DFT results

Calculations on the Ta-Pd-Pt compound TaPdPt6 in P4/mmm with r²SCAN yield a resistivity times mean free path along worst axis of 9.20 ×10⁻¹⁶ Ω m².
With r²SCAN, we obtain for Ni4Au2Ge7 (nickel gold germanide) in C2/m a resistivity times mean free path along worst axis of 39.1 ×10⁻¹⁶ Ω m².
Calculations on TaRu2P (tantalum ruthenium phosphide) in Cmcm with r²SCAN yield a resistivity times mean free path along worst axis of 33.8 ×10⁻¹⁶ Ω m².
With r²SCAN, we obtain for the Ni-Pt compound NiPt in R-3m a resistivity times mean free path along worst axis of 12.1 ×10⁻¹⁶ Ω m² and a spin polarisation of current of 15 %.